First-principles data

At the GGA-PBEsol level, Mg4GaSn (P4/mmm) shows a cell volume per atom of 23.9 Å3/atom.
At the LAK level, cadmium tin lead phosphide (Cd₂SnPbP₄) (I4̄, No. 82) shows a cell volume per atom of 27.6 Å3/atom.